Computed values

According to vdW-DF, mercury on the gallium site in CuGaS2 (R-3m, no. 166) (sublattice concentration 1/7) has a density of electronic states g(E) within roughly 0.4 eV on either side of the Fermi level of 0.372 states/eV per atom. At the optB88-vdW level, lead on the copper site in CaCuP (P63/mmc, no. 194) (sublattice concentration 1/8) (remark: doubtful) shows a density of electronic states g(E) within roughly 0.4 eV on either side of the Fermi level of 0.202 states/eV per atom.